1. C14 Laves phase ZrRu2, r²SCAN geometry: HSE06 + Boltzmann transport with a constant relaxation time (remark: the same calculation in r2SCAN missed its lab check on Hall coefficients for a constant mean free path; the mean Hall coefficient's sign depends on the scattering that is assumed) ordinary weak-field Hall coefficient at 295 K (negative if electron-like) (field along a) -0.621 ×10⁻¹⁰ m³/C, ordinary weak-field Hall coefficient at 295 K (negative if electron-like) (field along c) -1.54 ×10⁻¹⁰ m³/C, ordinary weak-field Hall coefficient at 295 K (negative if electron-like) (averaged over directions) -0.927 ×10⁻¹⁰ m³/C
2. A15 Nb3Si in Pm-3n, r2SCAN structure: PBEsol + Boltzmann transport with a constant mean free path (remark: the same calculation in r2SCAN missed its lab check; the lattice has imaginary phonons at 295 K in one or more functionals) ordinary weak-field Hall coefficient at 295 K (negative if electron-like) 1.68 ×10⁻¹⁰ m³/C
3. NiAs-type IrSn in P63/mmc, r2SCAN structure: PBEsol + Boltzmann transport with a constant relaxation time (remark: the same calculation in r2SCAN missed its lab check on Hall coefficients for a constant mean free path; a component's sign depends on the scattering that is assumed) ordinary weak-field Hall coefficient at 295 K (negative if electron-like) (field along a) -0.644 ×10⁻¹⁰ m³/C, ordinary weak-field Hall coefficient at 295 K (negative if electron-like) (field along c) -0.815 ×10⁻¹⁰ m³/C, ordinary weak-field Hall coefficient at 295 K (negative if electron-like) (averaged over directions) -0.701 ×10⁻¹⁰ m³/C
4. Pd5HgAs in P4/mmm, r2SCAN structure: PBEsol + Boltzmann transport with a constant relaxation time (remark: the same calculation in r2SCAN missed its lab check on Hall coefficients for a constant mean free path; a component's sign depends on the scattering that is assumed) ordinary weak-field Hall coefficient at 295 K (negative if electron-like) (field along a) 0.764 ×10⁻¹⁰ m³/C, ordinary weak-field Hall coefficient at 295 K (negative if electron-like) (field along c) -1.36 ×10⁻¹⁰ m³/C, ordinary weak-field Hall coefficient at 295 K (negative if electron-like) (averaged over directions) 0.055 ×10⁻¹⁰ m³/C